Calculated properties

With detailed balance with unit sticking on r2SCAN+rVV10//rev-vdW-DF2, we obtain for AlH2(Me-amd) adsorbed on Al/Cu-terminated θ-CuAl2(101) (Me-amd: N,N'-dimethylacetamidinate) (remark: the same calculation in rev-vdW-DF2 missed its lab check on binding energies) a common logarithm of the desorption rate coefficient k_des in s⁻¹ at 200 °C of 0.6, a common logarithm of the desorption rate coefficient k_des in s⁻¹ at 300 °C of 3.9 and a common logarithm of the desorption rate coefficient k_des in s⁻¹ at 400 °C of 6.2. With detailed balance with unit sticking on optB88-vdW//rev-vdW-DF2, we obtain for cyclo[CH(CH2CH3)CH2CH2CH2CH2] adsorbed on Al-terminated Ni2Al3(10-11) (remark: the same calculation in rev-vdW-DF2 missed its lab check on binding energies) a common logarithm of the desorption rate coefficient k_des in s⁻¹ at 200 °C of 9.5, a common logarithm of the desorption rate coefficient k_des in s⁻¹ at 300 °C of 10.7 and a common logarithm of the desorption rate coefficient k_des in s⁻¹ at 400 °C of 11.5. With detailed balance with unit sticking on optB88-vdW//rev-vdW-DF2, we obtain for CH3C(CH3)C(CH3)CH3 adsorbed on Al/Ru-terminated RuAl(110) (remark: the same calculation in rev-vdW-DF2 missed its lab check on binding energies) a common logarithm of the desorption rate coefficient k_des in s⁻¹ at 200 °C of 6.8, a common logarithm of the desorption rate coefficient k_des in s⁻¹ at 300 °C of 8.9 and a common logarithm of the desorption rate coefficient k_des in s⁻¹ at 400 °C of 10.4.